Ni2AsTe2 in P63mc; r²SCAN; magnetic moment 0.00 μB per atom
Cs2 Pd1 Pt2 Se4 in Fmmm, (001) slab; r²SCAN+rVV10; surface energy 0.16 J/m²
La2CO2 in C2/m; r²SCAN+rVV10; density 6.44 g/cm³; cohesive energy 6.96 eV/atom; states at Fermi level 0.189 per eV per atom
Al3 Os1 Re1 Si1 in Amm2; r²SCAN; density 9.89 g/cm³; energy above competing phases 39 meV/atom; cohesive energy 5.69 eV/atom
Co1 S8 Sn2 Ta1 in Pm, anion: S; r²SCAN+rVV10; energy of hydrolysis to H2S -0.94 eV per H₂O
Ge: germanium with 2 C and 1 P added, and 4 Ge removed, in charge state +1, structure 4179a5; PBEsol; energy from the start -0.12 eV
eta2-CuAl, (010) slab; learned potential, on a structure that it relaxed and DFT didn't; adsorption energy of H by a learned potential, which relaxed the structure -0.13 eV; adsorption energy of CH3 by a learned potential, which relaxed the structure 0.54 eV; adsorption energy of H less that of CH3 by a learned potential, which relaxed the structure -0.68 eV
Ge2 S6 Sn1 in Ccce, (001) slab; band alignment in G0W0 (on r²SCAN's bands); ionisation energy by G0W0 at the most stable face 7.02 eV; electron affinity by G0W0 4.65 eV